| Crystal | Symmetry | System | Functional | Remark | Result |
|---|---|---|---|---|---|
| the reaction Al(acac)Cl* → AlCl* + acac* on Al/Ir-terminated IrAl(110) | - | acac: acetylacetonate | r2SCAN+rVV10//rev-vdW-DF2 | this method puts whole depositions too far uphill | reaction energy with each species adsorbed separately 0.94 eV |
| Si nitride Si-N bond cleavage by F⁻ (Si(OH)3-NHSi(OH)3 cluster, water as solvent) | - | explicit solvation by 3 further H2O, 1 mol dm⁻³ etchant, by an associative mechanism | r2SCAN-D4/SMD//B3LYP-D4 | this method missed its lab check | ΔG_RC relative to isolated reactants (T = 25 °C) -4.5 kJ/mol; relative Gibbs energy of TS1 (Si-F formation, 25 °C, separated reactants taken as zero) 28.2 kJ/mol; ΔG(INT1, adduct) at 25 °C relative to separated reactants 13.6 kJ/mol; relative free energy of the second transition structure (H transfer) at 25 °C, with the sum of the isolated reactants set to zero 32.4 kJ/mol; Gibbs free energy change from the separated reactants to the second intermediate, an adduct, at 25 °C -0.3 kJ/mol; TS3 free energy vs. free reactants (H transfer with Si-N bond rupture, 25 °C) 12.9 kJ/mol |
| AlF3 in its bulk form | R-3c | etch reaction AlF3(s) + H(Me2amd)(g) → AlF2(Me2amd)(g) + HF(g) (Me2amd = N,N'-dimethylacetamidinate) | r2SCAN+rVV10 | - | overall reaction energy, normalised to the number of atoms removed 3.02 eV |
| (101) face of alpha-cristobalite SiO2 carrying 4.9 hydroxyls per square nanometre as single silanols | - | C atom (in C9H24N3Zr; bonded to 3 H and N; 3.3 Å above the adsorbate-free surface's top heavy atom) of the adsorbed product of the step O-H* + Zr(NEtMe)4 → O-Zr(NEtMe)3* + HNEtMe, adsorbate coverage of 0.61 per nm² | HSE06 ΔSCF on r2SCAN+rVV10 geometries | its lab check passed, but had no case like this; the product may have lower forms | C 1s XPS peak position on a binding-energy scale zeroed at the adsorbate-free surface's vacuum level and calibrated with one measured line 291.07 eV |
| amorphous In-Ga-Zn oxide (In:Ga:Zn = 2:1:1) | - | O atom (bonded to 3 In and 1 Zn; to 2 In and 1 Zn without the defect; 2.78 Å from the defect) at interstitial H (charge -1; as H on metal; nearest metals Zn at 1.7 Å, In at 1.9 Å, In at 2.6 Å, Zn at 2.7 Å and In at 3.0 Å) | HSE06 on r2SCAN geometries | such values missed their lab check; a learned potential made the glass; usually not the lowest form at this charge | C_Q(¹⁷O) 3.62 MHz |
| pristine TiN(100) | - | reaction [C5H7O2]* + Ru(PhEt)(Et-chd) → [C5H7O2]Ru(PhEt)* + Et-chd (Ru(PhEt)(Et-chd) = (1-ethyl-1,4-cyclohexadiene)(ethylbenzene)ruthenium) at a full inhibitor layer of acetylacetone (enol) (bound by Hacac → C5H7O2* + ½ H2; 3.4 per nm²), less one molecule per cell,, A = 1.78 nm² per cell | rev-vdW-DF2//r2SCAN+rVV10 | not checked against measurements; a higher saddle may lie on the way; from a constrained structure, not a true saddle | transition-state energy relative to the separated reactants 1.86 eV |
| alpha-GaN | - | point defect Cl_N, defect charge +2, conc. 1E20 cm-3, temp. 300 K, relaxation-time approx., w/o free-carrier scattering | r2SCAN + T-matrix and Boltzmann transport | this method missed its lab check on dopants that give free carriers; the defect's scattering is probably a little low | vibrational frequency below which modes carry 50% of the phonon heat flux 2.0 THz; phonon MFP at 50% thermal conductivity accumulation 1000 nm |
| WH2Cp adsorbed on W(110) | - | - | rev-vdW-DF2 | - | shortest W(adsorbate)–W(surface) bond length 2.61 angstrom; shortest adsorbate-to-substrate H–W bond distance 1.89 angstrom; max. W-C bond length (adsorbate) 2.37 angstrom; maximum C–C bond distance in the adsorbate 1.43 angstrom; max. W-H bond length (adsorbate) 1.81 angstrom |